According to r2SCAN + Landauer transport, interstitial O at the Σ = 51 asymmetric grain boundary (1 $\bar{4}$ 0)/($\bar{1}$0 $\bar{2}$ 7) (48.9°) in bcc-Mo (site ranked 49 of 121 from the most stable by a learned potential, 0.81 solute atoms per nm²) (remark: this method missed its lab check on pure metals' clean boundaries) has a specific resistance added to the clean boundary's of -0.012 fΩ m², a specific resistance of 1.01 fΩ m², a mean electron reflection probability (incident from the (1 -4 0) grain) of 56.1 %, a mean electron reflection probability (incident from the (-10 -2 7) grain) of 53.9 % and a Landauer conductance per area of 0.5461 ×10¹⁵ S/m².
According to LAK + Landauer transport, an F guest atom in an interstitial hole of the asymmetric 70° (10 $\bar{6}$ $\bar{4}$ 1)/(8 $\bar{6}$ $\bar{2}$ $\bar{9}$) grain boundary of A3 (hcp) Ru (site ranked 2 of 79 from the most stable by a learned potential, 0.99 solute atoms per nm²) (remark: the same calculation in r2SCAN missed its lab check on pure metals' clean boundaries) has a specific resistance added to the clean boundary's of 0.153 fΩ m², a specific resistance of 0.918 fΩ m², a mean electron reflection probability (incident from the (10 -6 -4 1) grain) of 56.6 %, a mean electron reflection probability (incident from the (8 -6 -2 -9) grain) of 61.8 % and a Landauer conductance per area of 0.6449 ×10¹⁵ S/m².
According to r2SCAN + Landauer transport, B (interstitial) at a grain boundary in NiAl (CsCl prototype, symmetric tilt, Σ5 (310)[001]) (1.29 solute atoms per nm²) (remark: this method missed its lab check on pure metals' clean boundaries) has a specific resistance added to the clean boundary's of 0.042 fΩ m², a specific resistance of 0.616 fΩ m², a mean electron reflection probability of 38.1 % and a Landauer conductance per area of 0.6193 ×10¹⁵ S/m².
At the PBEsol + Landauer transport level, interstitial carbon impurity in an asymmetric Σ75 coincidence boundary of fcc copper, (3 $\bar{4}$ 0)/(2 $\bar{1}$1 10), 52.2° (site ranked 3 of 70 from the most stable by a learned potential, 1.04 solute atoms per nm²) (remark: the same calculation in r2SCAN missed its lab check on pure metals' clean boundaries; may depend on the cell's size; may not be converged) shows a specific resistance added to the clean boundary's of 0.077 fΩ m², a specific resistance of 0.272 fΩ m², a mean electron reflection probability of 24.1 % and a Landauer conductance per area of 0.8868 ×10¹⁵ S/m².
At the r2SCAN + Landauer transport level, manganese at a Σ5 coincidence-site-lattice symmetric tilt boundary in fcc Ir, (210) plane and [001] tilt axis (substituting for Ir, 3.03 solute atoms per nm²) (remark: this method missed its lab check on pure metals' clean boundaries; what a magnetic solute adds depends strongly on the functional; may not be converged) shows a specific resistance added to the clean boundary's of 0.139 fΩ m², a specific resistance of 0.594 fΩ m², a mean electron reflection probability of 54.9 % and a Landauer conductance per area of 0.9234 ×10¹⁵ S/m².
According to LAK + Landauer transport, the Σ3 (112) symmetric tilt grain boundary about the [1$\bar{1}$0] axis in CsCl-type RuAl, with Sn substituting for Ru (1.15 solute atoms per nm²) (remark: the same calculation in r2SCAN missed its lab check on pure metals' clean boundaries; may not be converged) has a specific resistance added to the clean boundary's of 0.231 fΩ m², a specific resistance of 0.928 fΩ m², a mean electron reflection probability of 55.9 % and a Landauer conductance per area of 0.6020 ×10¹⁵ S/m².
At the PBEsol + Landauer transport level, N solute at the Σ9 (221)[1$\bar{1}$0] STGB in fcc Rh (interstitial, 2.31 solute atoms per nm²) (remark: the same calculation in r2SCAN missed its lab check on pure metals' clean boundaries; may not be converged) shows a specific resistance added to the clean boundary's of 0.067 fΩ m², a specific resistance of 0.474 fΩ m², a mean electron reflection probability of 51.5 % and a Landauer conductance per area of 1.087 ×10¹⁵ S/m².